InGeTe₂ (space group R3̄m, rhombohedral) / LDA / shear modulus of elasticity: 22 GPa / modulus of elasticity: 58 GPa
KFeSiO4 (space group P21) / r2SCAN+U+rVV10 / shear modulus of elasticity: 25 GPa / modulus of elasticity: 65 GPa
ordered Mg₀.₇₅Zn₀.₂₅GeAs₂ (space group P4̄, tetragonal) / r2SCAN+rVV10 / shear modulus of elasticity: 32 GPa / modulus of elasticity: 81 GPa
sillenite-type TiBi₁₂O₂₀ / r2SCAN / shear modulus of elasticity: 32 GPa / modulus of elasticity: 81 GPa
Ba4AgHgGeSb (space group R3m) / r2SCAN / shear modulus of elasticity: 19 GPa / modulus of elasticity: 47 GPa
Al₅BO₅ (space group R3, rhombohedral) / r2SCAN / shear modulus of elasticity: 56 GPa / modulus of elasticity: 139 GPa
NiPbNa₂O₄ (space group P4₁22, tetragonal) / r2SCAN+U / shear modulus of elasticity: 66 GPa / modulus of elasticity: 166 GPa
BeMgS₂ (space group Pna2₁, orthorhombic) / r2SCAN+rVV10 / shear modulus of elasticity: 35 GPa / modulus of elasticity: 91 GPa